Relaxed structures from a DFT study of the aqueous cleavage of the Si-N bond of Si(NH2)2(OH)-NHSiH3 (a cluster model of silicon nitride) by H3PO4; no further explicit waters

They can include metastable forms and fragments. Learned potentials proposed many of the starting structures.

The reactants' complex (12 H, 3 N, 5 O, 1 P and 2 Si atoms, singlet), relaxed in B3LYP-D4 in a continuum of water:
23
pbc="F F F"
N 1.557 0.261 0.276
Si -0.074 0.79 -0.394
N -0.734 -0.721 -0.87
O -0.849 1.468 0.851
N 0.165 1.94 -1.612
Si 0.321 1.767 -3.338
O -1.289 -2.26 1.429
P -0.556 -1.489 2.632
O -1.235 -0.17 2.885
O 0.924 -1.443 2.363
O -0.897 -2.428 3.883
H 2.144 -0.221 -0.418
H 1.428 -0.401 1.091
H -0.137 -1.338 -1.425
H -1.656 -0.684 -1.312
H -1.033 0.907 1.665
H 0.251 2.902 -1.271
H -0.813 2.407 -4.051
H 1.578 2.399 -3.809
H 0.342 0.318 -3.64
H -1.128 -1.789 0.561
H -0.42 -3.275 3.889
H 2.11 1.059 0.615

The products' complex (12 H, 3 N, 5 O, 1 P and 2 Si atoms, singlet), relaxed in B3LYP-D4 in a continuum of water:
23
pbc="F F F"
N 0.549 1.05 -1.212
Si -0.07 -0.549 -1.44
N 1.646 -1.35 -1.051
O -0.046 -1.302 -2.919
N -0.303 1.532 1.539
Si 0.743 0.714 2.782
O -3.221 -1.909 -0.462
P -2.235 -0.817 -0.205
O -2.533 0.101 0.958
O -1.806 -0.007 -1.517
O -0.703 -1.38 -0.074
H 0 1.809 -1.614
H 1.542 1.233 -1.357
H 2.375 -1.094 -1.725
H 1.585 -2.374 -1.065
H 1.995 -1.095 -0.121
H 0.134 1.506 0.578
H -0.101 0.517 3.975
H 1.169 -0.556 2.169
H 1.878 1.621 3.039
H -0.508 2.515 1.761
H -1.236 1.031 1.402
H -0.856 -1.195 -3.44

An intermediate (12 H, 3 N, 5 O, 1 P and 2 Si atoms, singlet), relaxed in B3LYP-D4 in a continuum of water:
23
pbc="F F F"
N 1.811 0.294 -0.87
Si 0.416 -0.768 0.005
N -0.995 -1.909 0.738
O 1.537 -1.991 0.044
N 0.196 0.384 1.263
Si 0.9 1.923 1.655
O -1.509 1.627 -1.87
P -1.873 0.049 -1.783
O -2.238 -0.367 -3.167
O -2.829 -0.181 -0.648
O -0.469 -0.635 -1.414
H 1.494 1.216 -1.191
H 2.664 0.433 -0.317
H -1.896 -1.425 0.583
H -0.91 -2.132 1.735
H -1.066 -2.803 0.24
H -1.432 2.058 -1.003
H 2.369 1.821 1.857
H 0.259 2.399 2.901
H 0.681 2.917 0.571
H 2.11 -0.2 -1.717
H -0.516 0.13 1.948
H 1.296 -2.84 0.44

An intermediate (12 H, 3 N, 5 O, 1 P and 2 Si atoms, singlet), relaxed in B3LYP-D4 in a continuum of water:
23
pbc="F F F"
N -1.707 -1.108 -0.378
Si -0.06 -0.693 -0.297
N 0.296 -2.298 0.781
O 1.098 -1.107 -1.414
N -0.376 0.936 -1.335
Si 1.059 1.769 -2.047
O 1.117 1.932 2.703
P -0.02 1.365 1.918
O -0.895 2.274 1.104
O -1.031 0.562 2.897
O 0.567 0.22 0.967
H -2.414 -0.546 -0.84
H -2.11 -1.927 0.069
H 1.275 -2.348 1.083
H -0.263 -2.299 1.641
H 0.092 -3.18 0.297
H -1.064 0.757 -2.077
H 2.164 1.709 -1.074
H 0.661 3.175 -2.286
H 1.388 1.108 -3.322
H -0.834 1.583 -0.661
H 1.633 -1.903 -1.289
H -0.574 0.021 3.562

An intermediate (12 H, 3 N, 5 O, 1 P and 2 Si atoms, singlet), relaxed in B3LYP-D4 in a continuum of water:
23
pbc="F F F"
N 1.146 2.025 1.301
Si 0.35 0.418 0.412
N 0.907 -0.54 1.718
O 1.384 0.653 -0.915
N -1.182 1.219 0.328
Si -2.628 0.618 -0.402
O 1.059 -3.081 -0.714
P 0.042 -2.08 -1.443
O 0.995 -1.367 -2.48
O -1.086 -2.792 -2.083
O -0.381 -1.013 -0.414
H 2.146 1.914 1.503
H 0.694 2.23 2.198
H 1.313 -0.174 2.573
H 0.653 -1.519 1.8
H 2.14 1.253 -0.849
H -1.272 2.146 0.74
H -2.499 0.351 -1.857
H -3.163 -0.612 0.237
H -3.652 1.686 -0.234
H 0.637 -3.689 -0.083
H 1.339 -0.516 -2.069
H 1.058 2.874 0.733

An intermediate (12 H, 3 N, 5 O, 1 P and 2 Si atoms, singlet), relaxed in B3LYP-D4 in a continuum of water:
23
pbc="F F F"
N 0.264 1.702 -1.166
Si 0.283 0.487 0.374
N 0.188 -0.787 1.868
O -0.17 1.755 1.405
N -1.578 0.079 -0.001
Si -1.964 -1.369 -1.04
O 3.079 -0.114 -1.703
P 2.396 -0.593 -0.456
O 2.04 0.635 0.545
O 3.027 -1.742 0.273
O 0.809 -0.833 -0.697
H 1.149 2.219 -1.197
H -0.474 2.41 -1.118
H -0.603 -0.628 2.499
H 0.158 -1.77 1.58
H 1.03 -0.685 2.442
H -2.026 0.906 -0.418
H -1.41 -2.56 -0.376
H -3.442 -1.433 -1.071
H -1.428 -1.115 -2.386
H 0.179 1.229 -2.072
H 0.571 2.217 1.821
H -2.078 -0.01 0.894
